| crystal | symmetry | case | functional | remark | result |
|---|---|---|---|---|---|
| In3Ga3SeS2Te3 | P1 | - | rVV10 | - | average volume per atom 29 Å^3/atom |
| BaRhCoP2 | I-4m2 | in the BaRhCoAs2 lattice | hybrid DFT (HSE06) | - | theoretical band gap 0.0 eV |
| NbPt3 | P4/mmm | - | AM05 | - | DOS within ~0.2 eV of E_F 0.803 states/eV per atom; average Fermi velocity 5.403 10⁵ m/s |
| Sc2Co3Ga | R-3m | - | r²SCAN+rVV10 | - | theoretical band gap 0.0 eV |
| Hf4NbMoC6 | C2/m | - | MACE-MPA-0 (machine-learned potential) | - | Debye temperature Θ_D from the average sound velocity 598.1 K |
| Ta3Ru | P4/mmm | - | OFR2 | - | DOS within ~0.2 eV of E_F 0.415 states/eV per atom; average Fermi velocity 5.747 10⁵ m/s |
| SnPbTi2O6 | I4mm | - | hybrid DFT (HSE06) | doubtful | m_e* 1.05 m₀ |
| WPt3 | I4/mmm | P = 5 GPa | MS2 | - | DOS within ~0.2 eV of E_F 0.679 states/eV per atom; average Fermi velocity 4.296 10⁵ m/s |
| Ga5As2Sb3 | R3m | - | MACE-MPA-0 (machine-learned potential) | - | average volume per atom 27 Å^3/atom |
| Cd2Be2S3Se | Amm2 | - | mBEEF | - | formation enthalpy -0.8 eV per atom |
| Fr2LuInI6 | Fm-3m | - | r²SCAN+D3(BJ)-ATM | - | one-third of the trace of the high-frequency dielectric tensor 4.009; static refractive index n(0) averaged over directions 2.002; birefringence Δn (n_e − n_o) 0.000 |
| CaMgAu2Al | I-4m2 | - | MACE-MPA-0 (machine-learned potential) | - | stiffness matrix element C44 20.04 GPa; ν (Hill average) 0.374 |